HSE06 (free layers: 2, layers: 4) run on O on Ir(111) under +1% strain finished: O chemisorption energy at 1/4 ML = -1.93 eV, change in work function at a coverage of 1/4 monolayer = 0.20 eV